First-principles data

formula, system, theory, remark, core-level Ni 2p3/2 binding-energy shift (relative to the substrate's own line) [eV]
"bare NiSi(010), in the setting Pnma, whose b is the shortest axis", "surface Ni atom (bonded to 4 Si, and to S of the adsorbate; 0.2 Å above the adsorbate-free surface's top heavy atom) beside intact adsorbed SO2, coverage 0.89 per nm²", RPBE ΔSCF on r2SCAN+rVV10 geometries, "its lab check passed, but had no case like this; the thin slab distorts; the surface is metastable, as it has a lower form", -0.56